| formula | space group | theory | lightness in the CIE L*a*b* color space | CIELAB a* (+ red, − green) | CIELAB b* | C*ab |
|---|---|---|---|---|---|---|
| Pd2Zn | P-3m1 | DFT-r2SCAN | 80 | 1 | 1 | 2 |